Simulation summary

Crystal & Space group & Case & Theory & Remark & Result \\
\hline
In2Sn7 & P-31m & - & LDA & - & DOS within ~0.2 eV of E$_F$ 0.440 states/eV per atom \\
Zn$_2$AuLa$_3$ & - & (110)-cut slab, around 8 Å in thickness & r²SCAN & - & DOS within ~0.2 eV of E$_F$ 0.997 states/eV per atom \\
SnCuAg$_2$Se$_4$ & I$\bar{4}$2m & - & PBEsol & - & DOS within ~0.2 eV of E$_F$ 0.506 states/eV per atom; arithmetic mean of the Voigt and Reuss shear moduli 14.42 GPa; VRH-averaged elastic modulus E 40.10 GPa; second-order elastic constant C$_{11}$ 68.48 GPa; second-order elastic constant C$_{12}$ 53.23 GPa; second-order elastic constant C$_{13}$ 57.36 GPa \\
MnS5F & P1 & - & r²SCAN+rVV10 & doubtful: this method may have relaxed the cell to another structure than the given one & DOS within ~0.2 eV of E$_F$ 0.182 states/eV per atom; spin polarization around the Fermi energy 56.27 %; maximum atom-resolved spin moment 4.191 μB \\